- isolated slab with 6 metal-atom layers built from bulk ferroelectric Pca21 Hf<sub>0.5</sub>Zr<sub>0.5</sub>O<sub>2</sub> in the (001) orientation, polar axis along c, alternating Hf and Zr planes, 4 H<sub>2</sub>O adsorbed on each surface and 1 H⁺ transferred from the positive to the negative surface per 26 Å² cell: r2SCAN+rVV10 (remark: not checked against measurements; rough, as the bare film leaves this phase) reaction energy per cell of the bare film taking up H<sub>2</sub>O (negative when exothermic) -9.850 eV
- isolated slab with 8 metal-atom layers built from bulk ferroelectric Pca21 ZrO<sub>2</sub> in the (011) orientation, polar axis: c, biaxial strain: -1.5%, adsorbates per 37 Å² cell: 1 OH⁻ (positive face) + 1 H⁺ (negative face): r2SCAN on r2SCAN+rVV10 geometries (remark: not checked against measurements; rough, as the bare film leaves this phase) formation energy per pair of surface charges from the clean film and H<sub>2</sub>O (negative when energetically favoured) -0.686 eV